Computed values

r2SCAN on HSE06 geometries predicts that Nb on Hf's site next to Y on Hf's site in monoclinic HfO2 in P21/c (charge -1, spin 1/2, about C1 symmetry, nucleus: O with 3 Hf at 2.10 to 2.28 Å and 1 Nb at 2.22 Å, 2.22 Å from the atom with the most spin) has a ∫(ρ↑ − ρ↓) dV over the atom's Voronoi cell of 0.031 electrons.
r2SCAN on HSE06 geometries predicts that the S-O pair (S_C–O_C) in 4H-silicon carbide (4H polytype, charge +1, spin 1/2, on the hexagonal site of C and the hexagonal site of C, about C1 symmetry, nucleus: Si with 3 C at 1.83 to 1.85 Å and 1 S at 2.18 Å, 3.05 Å from the atom with the most spin) (remark: probably depends on the cell's size; sensitive to the k-mesh) has a ∫(ρ↑ − ρ↓) dV over the atom's Voronoi cell of 0.062 electrons.
HSE06 predicts that the Pt-In pair (Pt_Si–In_Si) in diamond cubic silicon in Fd-3m (charge 0, spin 1/2, about Cs symmetry, nucleus: Pt with 3 Si at 2.32 to 2.34 Å and 1 In at 2.63 Å, part of the defect, 2.34 Å from the atom with the most spin) has a ∫(ρ↑ − ρ↓) dV over the atom's Voronoi cell of 0.190 electrons, a s-orbital spin population in the atom's PAW sphere of -0.002 electrons, a local p-channel spin population (PAW-sphere projection) of 0.026 electrons and an integrated d spin density inside the atomic PAW sphere of 0.049 electrons.
PBEsol on HSE06 geometries predicts that the H-Al pair (H_i–Al_Zr) in monoclinic zirconium dioxide (charge -1, spin 1/2, about C1 symmetry, nucleus: Zr with 7 O at 2.08 to 2.41 Å, with the most spin) (remark: this charge is never the stable one) has a ∫(ρ↑ − ρ↓) dV over the atom's Voronoi cell of 0.252 electrons.
DD-PBE0 on HSE06 geometries gives the La-Ga pair (La_Zr–Ga_Hf) in ordered Hf0.5Zr0.5O2 in Pc (polar orthorhombic phase, Hf and Zr in alternate (001) planes, charge -1, spin 1/2, about C1 symmetry, nucleus: La with 8 O at 2.32 to 2.78 Å, part of the defect, 4.43 Å from the atom with the most spin) (remark: this charge is never the stable one) a ∫(ρ↑ − ρ↓) dV over the atom's Voronoi cell of 0.016 electrons.
DD-PBE0 on HSE06 geometries gives Au on Ge's site in diamond-cubic Ge in Fd-3m (at the measured lattice, charge 0, spin 1/2, about Cs symmetry, nucleus: Ge with 3 Ge at 2.43 to 2.48 Å and 1 Au at 2.48 Å, with the most spin, mean of 2 alike) (remark: sensitive to the k-mesh) a ∫(ρ↑ − ρ↓) dV over the atom's Voronoi cell of 0.123 electrons.